Calculated properties

When AlKSe2 (I4/mcm) (biaxial ε∥ = -2.4%, (001) plane) is calculated with GGA-PBEsol, the strong optical absorption onset E_onset at 10 μm⁻¹ is 3.603 eV, the reflectivity at 589 nm is 20.07 %, the refractive index at a wavelength of 589 nm is 2.623, the Im(ñ) at 589 nm is 0.000, the refractive index at a wavelength of 193 nm is 1.969 and the Im(ñ) at 193 nm is 2.146.
When SiTi2 (Cmcm) (in the Ti2Ga lattice) is calculated with r2SCAN meta-GGA, the average DOS within approximately ±0.2 eV of the Fermi level is 0.860 states/eV per atom.
We ran BLYP on NaAu5Zn (I-4m2) and found that its calculated bandgap energy is 0.00 eV.
When Al2AsIn4P5 (P3m1) (biaxial ε∥ = +0.8%, (0001) plane) is calculated with HSE06 hybrid DFT, the CBM effective mass is 0.12 m₀.
When C4SiTaTi2 (P3m1) (biaxial ε∥ = -4.5%, (10-10) plane) is calculated with HISS, the calculated bandgap energy is 0.00 eV.
When gamma-germanium telluride (under an applied pressure of 4 GPa) is calculated with DFT-LDA, the average DOS within approximately ±0.4 eV of the Fermi level is 0.210 states/eV per atom.
We ran LDA (VWN) on As2LaMg2 (P-3m1) (biaxial ε∥ = +1.5%, (0001) plane) and found that its average DOS within approximately ±0.2 eV of the Fermi level is 0.426 states/eV per atom.
We ran r²SCAN+rVV10 on alpha-germanium selenide (biaxial ε∥ = -3%, (001) plane) and found that its elastic strain energy is 7.701 meV per atom and its ⟨σ∥⟩ (tension positive) is -1.846 GPa.
We ran r²SCAN-L on ordered AlI0.5Br0.5 (C2/m) (remark: doubtful: it includes the strain energy of another functional's geometry) and found that its ΔEf is -0.57 eV atom⁻¹.
We ran LDA (VWN) on AlMg2 (Pnma) and found that its average DOS within approximately ±0.4 eV of the Fermi level is 0.395 states/eV per atom.
We ran GAM on BPd2 (Pnnm) (biaxial ε∥ = +2.25%, (001) plane) and found that its average DOS within approximately ±0.2 eV of the Fermi level is 0.284 states/eV per atom.
When C5H16N2O10P2 (P-1) (under an applied pressure of 1 GPa) is calculated with HSE06+D3(BJ), the calculated bandgap energy is 5.69 eV.